DFT results

SrIn2S4 (space group Cmcm), gap: HSE06, wavelength: 589, thickness: 500 / an independent-particle absorption spectrum (r²SCAN+rVV10, shifted to HSE06's gap) / calculated absorption onset offset E<sub>onset</sub> − E<sub>g</sub> 0.24 eV / spread in the absorption edge across light polarizations 0.29 eV / optical absorption coefficient α at 589 nm 1.82 per μm / maximum theoretical power conversion efficiency (PCE) of a solar absorber layer 500 nm thick 20.0 % / 589 nm refractive index 2.95 / birefringence at 589 nm 0.178